Formula & System & Method & Remark & Result \\
\hline
hydrogen-terminated silicon (100)-(2×1) with one hydrogen atom at each end of every dimer & band of the bend of SiH bonded to three Si (2 modes per cell) at the reacting site before the step Si-H* + HfCl4 → Si-Cl* + HfHCl3, 1.2 nm² cell & r2SCAN+rVV10 & - & lowest harmonic frequency in the band 613 cm^-1; harmonic frequency ω of the band's highest-frequency mode 621 cm^-1 \\
a-SiO$_{2}$ (4.1 OH/nm²) & band of the O-H stretch of OH bonded to Si (2 modes per cell) at the reacting site before the step O-H* + SiH3(NiPr2) → O-SiH3* + HNiPr2, 1.5 nm² cell & r2SCAN+rVV10 & such values missed their lab check in r2SCAN+rVV10; one small patch, and a learned potential made the glass & lowest harmonic frequency in the band 3844 cm^-1; harmonic frequency ω of the band's highest-frequency mode 3851 cm^-1; harmonic wavenumber for polarization perpendicular to the surface 3850 cm^-1; IR frequency in the harmonic approximation, with the E-field along the surface 3845 cm^-1 \\
β-Si$_{3}$N$_{4}$(0001) with NH$_{2}$ and NH coverages of 6.0 and 6.0 nm⁻² & band of the rock of NH2 bonded to Si (2 modes per cell) at the reacting site before the step N-H* + SiMe2(NMe2)2 → N-SiMe2(NMe2)* + HNMe2, 1.5 nm² cell & r2SCAN+rVV10 & such values missed their lab check in r2SCAN+rVV10; less sure, as it couples to atoms that were held & lowest harmonic frequency in the band 875 cm^-1; harmonic frequency ω of the band's highest-frequency mode 896 cm^-1; harmonic wavenumber for polarization perpendicular to the surface 894 cm^-1; IR frequency in the harmonic approximation, with the E-field along the surface 879 cm^-1 \\
hydrogen-terminated germanium (100)-(2×1) with one hydrogen atom at each end of every dimer & band of the bend of GeH bonded to three Ge (8 modes per cell) at the reacting site before the step Ge-H* + Hf(NMe2)4 → Ge-Hf(NMe2)3* + HNMe2, 1.3 nm² cell & r2SCAN+rVV10 & - & lowest harmonic frequency in the band 541 cm^-1; harmonic frequency ω of the band's highest-frequency mode 562 cm^-1 \\